First-principles data

Compound & Space group & Case & Functional & Remark & Result \\
\hline
(101)-oriented V8Sn surface & I4/mmm & 11.5 Å film & HISS & doubtful: it includes the strain energy of another functional's geometry & γ_surf 2.21 J/m² \\
ScPd4ZnIn2 & Immm & - & MACE-MPA-0 (machine-learned potential) & doubtful: it relaxed to a cell whose proportions differ from the given one's by over 8% & formation energy -0.64 eV/atom \\